First-principles data

When LiAuB2C2 (P-3m1) is calculated with DFT-PBEsol, the density of states within about 0.2 eV of the Fermi level is 0.267 states/eV per atom.
We ran HSE06@PBE on As₂B₃GaN₂ (No. 25) and found that its calculated smallest direct gap is 1.899 eV.
When CDy₂F₂ (No. 164) is calculated with DFT-PBEsol, the density of states within about 0.2 eV of the Fermi level is 2.384 states/eV per atom, the spin polarisation near the Fermi level is -99.87 % and the largest spin moment on one atom is 4.781 μB.
We ran PBE0 on α-GeTe (R3m) and found that its calculated smallest direct gap is 1.297 eV.